DFT results

Crystal & Symmetry & Method & Result \\
\hline
GaInCuO$_{4}$ & R3m & r²SCAN+U & Ga 4s electron count per atom (filled states) 0.5; centroid of the occupied Ga 4s PDOS (E$_{VBM}$ = 0) -7.61 eV; Ga 4p electron count per atom (filled states) 0.7; centroid of the occupied Ga 4p PDOS (E$_{VBM}$ = 0) -5.68 eV; O 2p electron count per atom (filled states) 5.0; centroid of the occupied O 2p PDOS (E$_{VBM}$ = 0) -4.31 eV \\
MnCaN$_{3}$ & Cmcm & r2SCAN meta-GGA & largest sphere-integrated spin magnetic moment 1.54 μB \\
RbLiPaBr6 & P-31c & r²SCAN+rVV10 & magnetization 0.036 T \\
PdYP & P6$_{3}$/mmc & r2SCAN meta-GGA & ρλ along the worst axis 42.9 ×10⁻¹⁶ Ω m² \\